Simulation summary

monoclinic ZrO2 in P21/c, La on Zr's site next to N on O's site, charge +3, spin 1/2, on the O site with 3 Zr at a mean 2.09 Å, about C1 symmetry, nucleus: La with 6 O at 2.21 to 2.43 Å and 1 N at 3.00 Å, part of the defect, 3.0 Å from the atom with the most spin
functional: PBEsol on HSE06 geometries
remark: the isotropic part lacks core polarization
isotropic hyperfine constant a<sub>iso</sub> of ¹³⁹La: -3.44 MHz
lanthanum-139 axial hyperfine parameter b (with A∥ = a + 2b): 0.40 MHz

gallium nitride, defect pair of Li on the Ga site and Si on the Ga site, charge 0, spin 1/2, about Cs symmetry, nucleus: Si with 4 N at 1.73 to 1.79 Å, part of the defect, 5.13 Å from the atom with the most spin
functional: HSE06
remark: the isotropic part lacks core polarization
²⁹Si a<sub>iso</sub>: -0.19 MHz
²⁹Si anisotropic HFCC A<sub>aniso</sub> (A∥ = A<sub>iso</sub> + 2A_aniso): -0.15 MHz

H-covered (2×2)-In<sub>0.5</sub>Ga<sub>0.5</sub>P(001), band of the P-Zn stretch of Zn bonded to C and P (mixed with the motion of the slab's own bonds; one mode per cell) at the reacting site after the step Zn(CH3)2(g) + H* → ZnCH3* + CH4(g) (at a surface P atom; with one H on each dimer), in-plane cell area of 1.3 nm²
functional: rev-vdW-DF2
remark: not checked against measurements; the product may have lower forms
absolute IR intensity A per cell (E-field perpendicular to the surface): 2.5 km/mol

bare Cu(111), Br atom (in BrGa; bonded to Ga) of reacted GaBr3 (split into BrGa (on Cu) and 2 × Br (on Cu)), coverage 1.14 per nm²
functional: r2SCAN ΔSCF on r2SCAN+rVV10 geometries
remark: not checked against measurements; other products may be lower
Br 3d5/2 BE shift, initial-state part (adsorbate-free surface WF added, reference: Br bonded to Ga in gas-phase GaBr<sub>3</sub>): -0.44 eV

a-In-Sb-O (In:Sb = 5:1) containing an H_i defect
functional: HSE06
remark: a learned potential made the glass; not checked against measurements; the RPA puts such levels lower in energy; some of its traps are shallow in r2SCAN, and may ionise in a larger cell
standard deviation of the ε(+1/-1) transition level across defect sites: 0.16 eV
site-to-site variation (standard deviation) of the +1/-1 level, after any energetically favourable hop at each charge: 0.19 eV

P_i in amorphous Ir<sub>45</sub>Ta<sub>55</sub>, relaxed from the largest voids, site-averaged
functional: RPBE on r2SCAN geometries
remark: not checked against measurements; a learned potential made the glass
dissolution energy relative to bulk P: -1.05 eV
E<sub>sol</sub>(TS) of the lowest-barrier hop, ref. bulk P: -0.13 eV

a-InGaZnO (In:Ga:Zn = 2:1:3), Zn atom (bonded to 5 O at 1.93 to 2.23 Å), quenched sample no. 5, free of defects
functional: LAK on r2SCAN geometries
remark: such values missed their lab check; a learned potential made the glass
C_Q (e²qQ/h) of ⁶⁷Zn: -25.9 MHz

Ga<sub>2</sub>O<sub>3</sub> with an amorphous structure, Ga atom (bonded to 5 O at 1.83 to 2.29 Å), quenched sample no. 7, free of defects
functional: LAK on r2SCAN geometries
remark: such values missed their lab check; a learned potential made the glass
NQCC C_Q for Ga-71: 18.5 MHz

elementary step SiHI<sub>3</sub>* → SiI<sub>3</sub>* + H* on Si-terminated MoSi<sub>2</sub>(10-11) (hexagonal phase)
functional: harmonic transition-state theory on r2SCAN+rVV10//rev-vdW-DF2
remark: the same calculation in rev-vdW-DF2 missed its lab check on barriers; the surface itself rearranges; an adsorbate has partly split; the saddle is mainly another motion than the bond's breaking; further bonds break past the saddle
log10 of the reverse rate constant in s⁻¹ at 300 °C, per site at unit coverages: -1.2

4H-SiC(0001) with bilayer-height steps and H termination away from the reaction site, reaction SiH3CH3(g) → SiH2CH3* + H* (dissociative adsorption) at two neighbouring atoms of a step's edge (bare C and bare C), A = 2.62 nm² per surface cell
functional: ωB97M-V//r2SCAN+rVV10
remark: not checked against measurements
energy of adsorption before reaction, with negative values for bound states: -0.35 eV
reaction energy relative to the separated reactants: -4.33 eV

β-Si<sub>3</sub>N<sub>4</sub>(0001) surface with 6.0 NH<sub>2</sub>/nm² and 6.0 NH/nm², reaction N-H* + Sn(iPr)(NMe2)3 → N-Sn(iPr)(NMe2)2* + HNMe2 (first ligand exchange), in-plane supercell area of 1.50 nm²
functional: r2SCAN+rVV10
newly formed Sn–N bond distance in the final state: 2.02 Å

aqueous-phase oxidation of the Ge-H bond in the GeH<sub>2</sub>(GeH<sub>3</sub>)-H cluster model of Ge by the ClO⁻ anion, 3 additional explicit water molecules, 1 M etchant, single-step oxidation
functional: r2SCAN-D4/SMD//B3LYP-D4
remark: this method missed its lab check; B3LYP-D4 and ωB97M-V disagree, so the saddle may be misplaced; only the oxidant's O transfer was searched, and its Cl transfer may be much faster; ωB97M-V's barriers for Ge and SiGe are far above those from measured etch rates
Gibbs energy of activation at 25 °C taken as the largest increase from the reactants or any preceding minimum: 79.1 kJ mol⁻¹
log10 of the reaction rate per bond in 1/s from the Eyring equation at 25 °C with 1 M etchant: -1.1

the reaction Ti(N(CH3)2)4(g) + 2 SiH3N(CH3)2(g) → TiSi2(s) + 4 HN(CH3)2(g) + 2 CH3NCH2(g) + 2 H2(g)
functional: RPBE//rev-vdW-DF2
remark: this method missed its lab check, putting depositions too far uphill
ΔE<sub>elec</sub> of reaction: 1.85 eV
ΔG<sub>rxn</sub> (200 °C, each gas at 1 bar): -1.37 eV
ΔG<sub>rxn</sub> (300 °C, each gas at 1 bar): -2.02 eV
ΔG<sub>rxn</sub> (400 °C, each gas at 1 bar): -2.66 eV

gallium phosphide, Ga antisite on the P site, total spin moment of 2 μB in the 0 charge state and 1 μB in the -1 charge state
functional: r2SCAN
remark: the spin is unsure; such values missed their lab check
energy released on relaxing charge state 0 from the equilibrium geometry of charge state -1 to its own: 0.20 eV
Huang–Rhys factor in charge state 0, starting from the geometry of charge state -1: 10
effective phonon energy ħΩ in charge state 0, along the 0/-1 configuration coordinate: 19 meV
energy released on relaxing charge state -1 from the equilibrium geometry of charge state 0 to its own: 0.24 eV
Huang–Rhys factor in charge state -1, starting from the geometry of charge state 0: 11
effective phonon energy ħΩ in charge state -1, along the 0/-1 configuration coordinate: 21 meV

Ge dangling bond (backed by three Ge) with added OH near the SiO<sub>2</sub>/Ge(001) interface, at a depth of 1.0 Å in the Ge from interface 2
functional: r2SCAN
remark: one site in one model; the site was built around H, so may be tight; a lower structure may be missing; its depth differs with its charge; not checked against measurements
free-radical OH binding energy (positive for binding), total charge 0 unchanged: 3.62 eV
OH dissociation energy to the free OH radical, Fermi level at the valence-band edge of germanium: 3.36 eV
energy released on binding a free OH radical, Fermi level at the middle of the Ge band gap: 3.22 eV
binding energy (positive if bound) relative to a free OH radical, Fermi level at the CBM of Ge: 3.09 eV

AlI<sub>3</sub> on Al/Sc-terminated Al<sub>3</sub>Sc(111) + 2.5 Me-amd/nm² precoverage, 2.03 nm² cell, Me-amd: N,N'-dimethylacetamidinate
functional: RPBE//rev-vdW-DF2
remark: the same calculation in rev-vdW-DF2 missed its lab check on clean surfaces; an adsorbed state may be short-lived; it may split as it lands; the clean surface's cell may differ in width
weakening of adsorption relative to the clean surface (positive if weaker): 0.98 eV